DFT results

We ran r²SCAN+U on α-FeSO4 [Cmcm] and found that its mh* along c is 3.5 m₀.
When Na2LiCrF6 [P21/c, no. 14] is calculated with r²SCAN+U, the effective mass of holes at 5° to the ab-plane normal is 8.5 m₀, the hole effective mass along the b axis is 13 m₀ and the hole effective mass at 5 degrees from the crystallographic a direction is 15 m₀.
We ran r²SCAN+rVV10 on Cs4AuI3 [Cmmm, no. 65] and found that its mh* along c is 3.7 m₀, its hole effective mass along the b axis is 5.7 m₀ and its effective hole mass parallel to a is 11 m₀.
When BaAg2CrS4 [I222, no. 23] is calculated with r2SCAN, the effective hole mass parallel to a is 0.43 m₀, the mh* along c is 0.56 m₀ and the hole effective mass along the b axis is 0.66 m₀.
When Ge4Sb2Te7 [R-3m] is calculated with r²SCAN+rVV10, the basal-plane hole effective mass is 0.052 m₀ and the mh* along c is 1.3 m₀.
When BaYFe2O5 [Pmma, no. 51] is calculated with r²SCAN+U, the effective hole mass parallel to a is 3.3 m₀ and the mh* along c is 44 m₀.
When hexagonal Ge2Sb2Te5 is calculated with r²SCAN+rVV10, the basal-plane hole effective mass is 0.060 m₀ and the mh* along c is 0.96 m₀.
When AgUCl6 [C2/m, no. 12] is calculated with r²SCAN+rVV10, the hole effective mass at 2° from [101] is 0.59 m₀, the hole effective mass along the b axis is 4.0 m₀ and the hole effective mass along [10−1] is 28 m₀.
When ordered Cs0.5Li0.5FeBr4 [C2/m, no. 12] is calculated with r²SCAN+U+rVV10, the hole effective mass along the b axis is 1.2 m₀ and the hole effective mass at 3 degrees from the crystallographic a direction is 6.4 m₀.
We ran r²SCAN+rVV10 on CsTl4Br5 [Immm, no. 71] and found that its hole effective mass along the b axis is 0.54 m₀, its effective hole mass parallel to a is 0.68 m₀ and its mh* along c is 4.8 m₀.
When MnCr3O8 [Cmc21, no. 36] is calculated with r²SCAN+U, the hole effective mass along the b axis is 2.1 m₀, the effective hole mass parallel to a is 4.2 m₀ and the mh* along c is 13 m₀.
We ran r²SCAN+rVV10 on CuS6Br2 [P-1] and found that its effective hole mass parallel to a is 1.6 m₀, its hole effective mass at 9° from [011] is 7.2 m₀ and its hole effective mass at 5° from [01−1] is 17 m₀.
We ran r²SCAN+rVV10 on C12H14O5S [P-1, no. 2] and found that its hole effective mass mh* at 3° from [010] is 5.0 m₀ and its effective mass of holes at 19° to the ab-plane normal is 5.5 m₀.
We ran r²SCAN+rVV10 on CdAlSbS [R3m, no. 160] and found that its basal-plane hole effective mass is 0.31 m₀ and its mh* along c is 2.4 m₀.
We ran r²SCAN+U on NaTl2WF6 [C2/m, no. 12] and found that its hole effective mass at 12 degrees from the crystallographic a direction is 12 m₀, its hole effective mass along the b axis is 12 m₀ and its effective mass of holes at 12° to the ab-plane normal is 12 m₀.
We ran r²SCAN+rVV10 on Y3Ag3ZrTe8 [R-3m, no. 166] and found that its basal-plane hole effective mass is 0.23 m₀ and its mh* along c is 0.90 m₀.